Calculated properties

tetragonal Mg1 Mo1 N4 Zn2 (space group I-42m, no. 121) / r2SCAN + spin-orbit coupling / magnitude of the valence-band spin splitting 0.00 meV / conduction-band spin splitting Δ_c 0.00 meV